Calculations on Ba₂FrF₅ [I4/mmm, tetragonal] with HSE yield an E_f of -3.54 eV atom⁻¹.
Calculations on ordered BaMg₀.₂₅Zn₀.₇₅Ge [I4̄2m, tetragonal] with MS2 (remark: doubtful: it includes the strain energy of another functional's geometry) yield an E_f of -0.51 eV atom⁻¹.
With HSE, we obtain for brownmillerite-type Al₂Ca₂O₅ (remark: doubtful: it includes the strain energy of another functional's geometry) an E_f of -3.13 eV atom⁻¹. When Al2Ca2O5 (amorphous) is measured, the formation enthalpy is -695 kcal/mol (298 K, glass).
With HSE, we obtain for Sc2Ru4ZnGa [P4/mmm] (remark: doubtful: it includes the strain energy of another functional's geometry) an E_f of -0.38 eV atom⁻¹.